1. Ti₆AlSiC₄ (space group P6̄m2), +1% equibiaxial strain in (0001): r2SCAN+D3(BJ)-ATM volume 12 Å3/atom
2. HfTi7Si8 (space group Cm), -2.4% uniaxial strain along [010]: DFT (r2SCAN) unit-cell parameter a 10.09 Å, lattice constant b 7.129 Å, unit cell dimension c 6.636 Å, calculated density 5.137 g cm⁻³, average nearest-neighbor distance 2.467 Å, shortest Si–neighbor distance in the first coordination shell 2.344 Å